First-principles data

compound; symmetry; case; theory; result
BaSnV2O8; P-3m1; -; GGA-PBEsol; "shear modulus (Hill average) 25.84 GPa; Young's modulus (Hill average) 69.21 GPa; elastic constant C11 132.1 GPa; elastic constant C12 68.06 GPa; elastic constant C13 41.03 GPa"
HfZr4S3Se7; P3m1; +3% uniaxial strain along [11-20]; r²SCAN+D3(BJ); "energy relative to the unstrained cell 7.806 meV/atom; uniaxial stress, positive in tension 3.314 GPa"
1T-VSe2; -; (0001) biaxial strain, ε = -1.6%; rVV10; "density of states within about 0.2 eV of the Fermi level 0.561 states/eV per atom; mean Fermi velocity 3.233 10⁵ m/s; spin polarisation near the Fermi level -3.75 %; largest spin moment on one atom 0.665 μB; energy relative to the unstrained cell 3.682 meV/atom; mean in-plane stress, positive in tension -1.761 GPa"
CaCu4Zn2; I4/mmm; -; MACE-MPA-0 (machine-learned potential); volume 15.3 Å³/atom